First-principles data

| Crystal | Space group | Method | Heat of formation [eV per atom] | measured |
|---|---|---|---|---|
| chalcopyrite AgGaS2 | I-42d | DFT (PBEsol) | -0.5 | formation enthalpy = -302.8 kJ/mol (298 K, EMF) |
| Li2ZnGeS2Se2 | C2 | PET-OMAD-S (machine-learned potential) | -0.8 | - |